Calculated properties

According to r2SCAN+rVV10, adsorbed CH2F2 on bare Cu(111) (intact molecule, surface coverage 1.14 nm^-2) has a net QTAIM charge of the adsorbate of -0.05 e and a ΔΦ of -0.56 eV.